Formula  Space group  Theory  Result
cubic MgPtCu4 intermetallic  F-43m  TPSS  density of electronic states g(E) within roughly 0.2 eV on either side of the Fermi level 0.356 states/eV per atom
hexagonal Sc3C (scandium carbide)  P63/mcm  PBEsol  E_f -0.25 eV per atom